First-principles data

When a free-standing (100) slab of antipolar orthorhombic (Pbca) HfO<sub>2</sub> with 6 cation layers (indexed on a 10.0 × 5.2 × 5.0 Å cell, at -3% biaxial strain, bare) is calculated with r2SCAN+rVV10 (remark: not checked against measurements; it may have no barrier to the lower form; only metastable), the excess energy over the most stable geometry identified for the same slab is 122 meV per cation and the absolute electrostatic potential energy difference between the vacuum regions on either side of the slab is 0.05 eV.